Simulation summary

| Formula | Symmetry | Case | Theory | Density of states within about 0.4 eV of the Fermi level [states/eV per atom] |
|---|---|---|---|---|
| Ni5Zn4In | P4/mmm | neutral In-on-Ni antisite (site 3 of 3), 40-atom cell | GGA-PBEsol | 0.454 |
| Nb2Ba3O7 | I4/mmm, No. 139 | Ta on the Nb site (Ta_Nb), 1 in 4 | GGA-PBEsol | 0.243 |